{"formula": "OsHfP", "sg": "P31m, No. 157", "xc": "N12-SX", "density of states within about 0.4 eV of the Fermi level [states/eV per atom]": 0.342}
{"formula": "(110)-oriented Sn4Ru surface", "sg": "Ccce, No. 68", "case": "10.9 Å thick film", "xc": "PBEsol", "surface energy [J/m2]": 0.88}
{"formula": "(100)-oriented Ni2LaSi2 surface", "sg": "P4/nmm, No. 129", "case": "4.0 Å thick film", "xc": "r2SCAN+rVV10", "density of states within about 0.2 eV of the Fermi level [states/eV per atom]": 0.622}
{"formula": "pyrochlore Ru2Lu2O7", "case": "Mo on the Ru site, 1 in every 8 substituted", "xc": "HSE06", "density of states within about 0.4 eV of the Fermi level [states/eV per atom]": 0.113, "spin polarisation near the Fermi level [%]": -95.66, "net spin moment of the cell [μB]": 14, "largest spin moment on one atom [μB]": 1.365}
{"formula": "Rb2HOCl", "sg": "P21/m", "case": "(100) surface, 12.5 Å film", "xc": "PBEsol", "electron affinity [eV]": 0.99}
{"formula": "ordered NbWS1.5Se2.5", "sg": "Pm, No. 6", "case": "neutral W-site vacancy (next to 2 S and 4 Se), 24-atom supercell", "xc": "HISS", "density of states within about 0.4 eV of the Fermi level [states/eV per atom]": 0.103}
{"formula": "MgMnGe", "case": "(100) film, about 8 Å thick, with In for the outermost Mg", "xc": "LDA", "magnetic moment [μB/atom]": 0.77}
{"formula": "NiWSi", "case": "(001)-cut slab, ca. 10 Å thick, in the ordered crystal's own setting, outermost W sites occupied by Ti", "xc": "PBEsol", "density of states within about 0.2 eV of the Fermi level [states/eV per atom]": 0.759}
{"formula": "AlPt8", "case": "(100)-cut slab, roughly 8 Å in thickness, a {110} face of the cubic parent, outermost platinum substituted with palladium", "xc": "PBEsol+DMFT", "theoretical band gap [eV]": 0.00}
{"formula": "ordered PbZr0.5Ti0.5O3", "sg": "R3m, No. 160", "case": "In on the Pb site (site 2 of 2), 1 in every 8 substituted", "xc": "r2SCAN", "net spin moment of the cell [μB]": 1, "largest spin moment on one atom [μB]": 0.245}
{"formula": "Ba2ZnReO6", "sg": "Fm-3m", "case": "neutral Re vacancy, 40-atom cell", "xc": "r2SCAN", "mean outward shift of the defect site's first shell of neighbours [Å]": 0.285, "largest shift of a host atom [Å]": 0.285}
{"formula": "PtHfSe2Te2", "case": "neutral antisite Pt on the Hf sublattice in a sheet, 36-atom simulation cell, with respect to the elemental phases", "xc": "r2SCAN", "formation energy [eV]": 2.42}
{"formula": "Ta2MoN3", "sg": "P-6m2", "case": "(11-20) surface, 5.8 Å film", "xc": "r2SCAN+rVV10", "theoretical band gap [eV]": 0.00}
{"formula": "(110)-oriented NiNb surface", "sg": "P4/mmm, No. 123", "case": "5.7 Å thick film", "xc": "PBEsol", "surface energy [J/m2]": 2.47}
{"formula": "Au7Pd", "sg": "Fm-3m, No. 225", "case": "neutral Pd-site vacancy, 32-atom supercell", "xc": "HSE06", "density of states within about 0.4 eV of the Fermi level [states/eV per atom]": 0.236}
{"formula": "Ga2AlAg3S6", "sg": "P31m, No. 157", "xc": "PBEsol", "electron effective mass [m_e]": 0.32}
{"formula": "Hf3In", "sg": "P63/mmc", "xc": "LDA", "volume [Å³/atom]": 20.3}
{"formula": "(100)-oriented SnPbS2 surface", "sg": "Pmmn, No. 59", "case": "6.2 Å thick film", "xc": "PBEsol", "mean distance to the nearest neighbour [Å]": 2.741, "distance between the film's outermost nuclei [Å]": 3.943, "shortest distance between two atoms [Å]": 2.632}
{"formula": "Rh3Cr", "sg": "P-6m2, No. 187", "xc": "HSE06", "remark": "doubtful: it includes the strain energy of another functional's geometry", "formation energy [eV/atom]": 0.21}
{"formula": "cubic niobium-tin", "case": "Au on the Nb site, 1 in every 24 substituted", "xc": "r2SCAN-L", "density of states within about 0.4 eV of the Fermi level [states/eV per atom]": 0.943}
{"formula": "(10-10)-oriented Al3Ni2IrY3 surface", "sg": "P-62m, No. 189", "case": "18.1 Å thick film", "xc": "BLYP", "density of states within about 0.2 eV of the Fermi level [states/eV per atom]": 0.843}
{"formula": "Sc2C", "sg": "P-3m1", "case": "La substituting for Sc, 1 in 18", "xc": "HSE06", "substitution energy [eV]": 1.21}
{"formula": "RuVNb4", "sg": "P4/mmm, No. 123", "case": "Cu on the Ru site, 1 in every 4 substituted", "xc": "SOGGA", "substitution energy [eV]": 1.61}
{"formula": "half-Heusler TiPtGe", "sg": "F-43m", "case": "Mg substituting for Ti, 1 in 8", "xc": "HSE06", "remark": "doubtful: it includes the strain energy of another functional's geometry", "substitution energy [eV]": 2.06}